Relaxed structures from a DFT study of the reaction NH3(g) + Cl* → NH2* + HCl(g) (exchange with a surface group; the molecule's H atom bonds to the surface group's Cl atom, and the rest of the molecule stays on the surface) at a surface Al atom on otherwise clean AlN(11-20); a neighbouring N bears H

They can include metastable forms, forms that only their symmetry keeps from distorting, and reference structures, such as a clean host or a free molecule. Many lattices were held, and may come from another functional. Learned potentials proposed many of the starting structures, and made any amorphous part.

A slab (40 Al, 1 Cl, 20 H and 41 N atoms), relaxed in r2SCAN+rVV10 with the first 32 atoms held:
102
Lattice="10.7519 0 0 0 9.9456 0 0 0 22.5" pbc="T T F"
H 3.729 1.994 6
H 9.105 1.994 6
H 1.647 4.48 6
H 7.022 4.48 6
H 3.729 6.966 6
H 9.105 6.966 6
H 1.647 9.453 6
H 7.022 9.453 6
H 1.376 2.213 6.469
H 6.752 2.213 6.469
H 4 4.699 6.469
H 9.376 4.699 6.469
H 1.376 7.186 6.469
H 6.752 7.186 6.469
H 4 9.672 6.469
H 9.376 9.672 6.469
Al 0.896 0 7.3
Al 6.272 0 7.3
N 0.896 1.898 7.3
N 6.272 1.898 7.3
Al 4.48 2.486 7.3
Al 9.856 2.486 7.3
N 4.48 4.385 7.3
N 9.856 4.385 7.3
Al 0.896 4.973 7.3
Al 6.272 4.973 7.3
N 0.896 6.871 7.3
N 6.272 6.871 7.3
Al 4.48 7.459 7.3
Al 9.856 7.459 7.3
N 4.48 9.357 7.3
N 9.856 9.357 7.3
Al 3.561 0.021 8.842
Al 8.933 0.022 8.842
Al 1.817 2.511 8.841
Al 7.192 2.514 8.844
Al 3.567 5.001 8.847
Al 8.927 4.997 8.843
Al 1.817 7.481 8.847
Al 7.188 7.48 8.846
N 3.596 1.911 8.857
N 8.974 1.911 8.861
N 1.782 4.4 8.864
N 7.146 4.4 8.877
N 3.6 6.886 8.871
N 8.972 6.884 8.86
N 1.778 9.37 8.861
N 7.154 9.369 8.856
Al 0.88 0.02 10.384
Al 6.266 0.015 10.389
N 0.909 1.921 10.389
N 6.291 1.917 10.388
Al 4.499 2.497 10.377
Al 9.864 2.503 10.392
N 4.472 4.396 10.408
N 9.833 4.402 10.391
Al 0.874 4.991 10.382
Al 6.269 4.994 10.438
N 0.899 6.888 10.396
N 6.285 6.885 10.382
Al 4.497 7.48 10.417
Al 9.853 7.477 10.396
N 4.468 9.379 10.385
N 9.843 9.375 10.388
N 3.578 1.908 11.934
Al 3.569 5.017 11.939
N 7.176 9.343 11.934
N 1.786 9.366 11.95
Al 3.575 0 11.98
N 8.971 1.893 11.957
Al 1.802 2.498 11.982
Al 7.193 2.494 11.994
N 1.801 4.397 11.953
N 7.134 4.386 12.015
Al 8.918 4.971 11.991
N 3.575 6.886 11.969
N 8.957 6.868 11.964
Al 7.146 7.446 12
Al 1.804 7.473 11.977
Al 8.942 9.941 11.987
Al 0.732 0.124 13.295
Al 6.118 0.059 13.291
Al 4.664 2.489 13.284
Al 10.007 2.595 13.322
Al 0.707 5.084 13.269
Al 10.003 7.559 13.325
N 6.29 1.826 13.449
N 6.219 6.869 13.449
N 0.903 1.889 13.484
N 4.481 4.324 13.48
N 9.854 4.361 13.46
N 0.912 6.849 13.511
Al 4.559 7.554 13.458
N 9.863 9.33 13.478
N 4.461 9.371 13.473
Al 6.303 5.07 13.599
H 4.024 4.571 14.357
H 2.485 6.981 14.78
N 3.474 7.117 15.077
Cl 6.906 4.453 15.58
H 3.508 7.968 15.635
H 3.771 6.354 15.68
